Formula  Symmetry  System  Method  Result
Ni2AuIn4  -  (10-11) film, about 7 Å thick (on the ordered crystal's own axes), with Sn for the outermost In  HSE06  work function 4.18 eV
Rh$_5$Ge$_2$Si  Pbam, #55  -  vdW-DF2  density of states within about 0.4 eV of the Fermi level 0.515 states/eV per atom
(100)-oriented Ba$_2$MgAs$_2$ surface  Cmc2$_1$, #36  4.5 Å film  HSE06  ionization potential 2.79 eV
(010)-oriented Co$_5$PdNi$_6$ surface  Cmmm, #65  15.7 Å film  HSE06  density of states within about 0.2 eV of the Fermi level 0.209 states/eV per atom; largest spin moment on one atom 2.317 μB
CdHg$_2$SSe$_2$  Cm, #8  arsenic dopant on a sulfur site (As$_\text{S}$), 1 in 6  r2SCAN  substitution energy 1.75 eV
(10$\bar{1}$0)-oriented Mg$_3$ZnAl$_3$Ge$_2$ surface  P$\bar{6}$2m, #189  17.5 Å film  r2SCAN-L  work function 3.76 eV
Sc2NiAl  P4/mmm  -  PBEsol  density of states within about 0.2 eV of the Fermi level 0.608 states/eV per atom; mean Fermi velocity 3.556 10⁵ m/s; shear modulus (Hill average) 43.12 GPa; Young's modulus (Hill average) 112.3 GPa; elastic constant C11 146.1 GPa; elastic constant C12 70.39 GPa
(110)-oriented MgIrRhAl surface  F$\bar{4}$3m, #216  8.5 Å film  vdW-DF2  surface energy 1.58 J/m²